Simulation summary

At the r2SCAN level, Ta on Ga's site in wurtzite GaN (space group P63mc) (net spin 0 μB at charge +2 and 1 μB at charge +1) (remark: one charge would lose its carrier to a band) shows a ΔQ (+2/+1) of 1.65 amu^½ Å and a largest atom displacement on changing charge state, +2/+1 of 0.09 Å.

At the RPBE//rev-vdW-DF2 level, the reaction Ni(CH3NC(CH3)NCH2)(Me-amd)* → Ni(Me-amd)* + CH3NC(CH3)NCH2* on Ni-terminated δ-Ni2Si(100) (axes b < a < c) (Me-amd: N,N'-dimethylacetamidinate) (remark: this method puts whole depositions too far uphill) shows a ΔE of reaction with adsorbates at infinite separation of -0.48 eV.

According to HSE06 at r²SCAN's lattice, the B-Bi pair (B_Si–Bi_Si) in Si (charge 0, C3v symmetry, local vibrational mode: the only one, 2-fold degenerate) has a harmonic vibrational frequency (64-site supercell, single k-point) of 667 cm⁻¹.

According to r²SCAN ΔSCF, an O atom (neighbours Zn at 1.90 Å (which has 4 O), Ga at 1.97 Å (5 O), Zn at 2.02 Å (4 O), Zn at 2.24 Å (4 O)) in amorphous Ga-Zn oxide (Ga:Zn = 1:2) (defect-free, quenched sample 2) (remark: not checked against measurements; a learned potential made the glass) has an O 1s core-level binding energy shift relative to the O average in the defect-free film of 0.22 eV.